| Compound | Symmetry | System | Functional | Remark | Result |
|---|---|---|---|---|---|
| orthorhombic K₃F₂Br | Immm | +4.5% strain applied along the [100] axis | DFT (LDA) | - | ε_∞ (isotropic average) 2.266; long-wavelength refractive index n_∞ averaged over polarisation directions 1.505 |
| Hf3N4 | C2/m | -2.25% biaxial strain in the (001) plane | DFT (r2SCAN) | doubtful | ε_∞ (isotropic average) 8.761; long-wavelength refractive index n_∞ averaged over polarisation directions 2.960 |
| Ca2PoTe | P4/mmm | - | DFT (r2SCAN) | - | ε_∞ (isotropic average) 6.311; long-wavelength refractive index n_∞ averaged over polarisation directions 2.512 |
| rhombohedral CsK₂Al₃Bi₃H₃ | R3 | - | DFT-PBEsol | doubtful | ε_∞ (isotropic average) 9.919; long-wavelength refractive index n_∞ averaged over polarisation directions 3.149 |
| trigonal LiIrSe₂ (lithium iridium selenide) | P3̄m1 | - | DFT (LDA) | doubtful | ε_∞ (isotropic average) 17.51; long-wavelength refractive index n_∞ averaged over polarisation directions 4.185 |
| rhombohedral caesium hexabromoniobate(V) | R3̄m | - | DFT-PBEsol | - | ε_∞ (isotropic average) 4.630; long-wavelength refractive index n_∞ averaged over polarisation directions 2.152 |
| orthorhombic LaYW₂N₆ (lanthanum yttrium tungsten nitride) | Amm2 | - | DFT (r2SCAN) | - | ε_∞ (isotropic average) 7.485; long-wavelength refractive index n_∞ averaged over polarisation directions 2.736 |
| orthorhombic LiNCO | Cmcm | - | DFT-PBEsol | - | ε_∞ (isotropic average) 2.844; long-wavelength refractive index n_∞ averaged over polarisation directions 1.686; softest optical mode frequency at q = 0 (negative if unstable) 62.24 cm^-1 |